Computed values

α-cristobalite SiO2(101) with OSi(CH3)3 and OH surface densities of 2.4 and 2.4 nm⁻², respectively, band of the rock of CH3 bonded to Si (mixed with the antisymmetric Si-C stretch of CH3 bonded to Si; the 3rd highest in wavenumber of 3 such; 2 modes per cell) at the reacting site after the step O-H* + SiMe3(NMe2) → O-SiMe3* + HNMe2, cell area 1.6 nm² / r2SCAN+rVV10 (remark: not checked against measurements; one of several forms of this termination; the product may have lower forms; less sure, as it couples to atoms that were held) / out-of-plane IR intensity per cell: 0.3 km/mol
hydroxylated (-111)-oriented monoclinic HfO2 surface with 2.3 × 10¹⁴ terminal and 2.3 × 10¹⁴ bridging OH per cm², band of the Si-O stretch of O bonded to three Hf and Si (mixed with the Hf-O stretch of O bonded to Hf and Si; one mode per cell) at the reacting site after the step O-H* + Si(nPr)Cl3 → O-Si(nPr)Cl2* + HCl, cell area 1.3 nm² / PBEsol (remark: not checked against measurements; the product may have lower forms; rough, from few k-points) / IR intensity per cell summed over both in-plane directions: 210 km/mol